First-principles data

## aqueous [Y(C2H5O7P2)(H2O)6] complex, square antiprismatic, singlet, ligand bound by 2 phosphoryl O, protonated at alcohol O and phosphoryl O; ligand, in any protonation state: 1-hydroxyethane-1,1-diphosphonate
B3LYP-D4/C-PCM with no outer waters results
shortest Y–O bond length to the ligand's phosphoryl O atoms: 2.254 Å
longest ligand Y–O(phosphoryl) bond distance: 2.307 Å
shortest Y–Ow bond distance: 2.401 Å
maximum Y–O distance to coordinated water: 2.460 Å